First-principles data

## Pt3Ge in I4/mcm, (101) surface
RPBE results
adsorption energy of C by RPBE: 2.78 eV

## Mg3TiNi2 in Fd-3m, (111) surface
RPBE results
adsorption energy of C by RPBE: 1.89 eV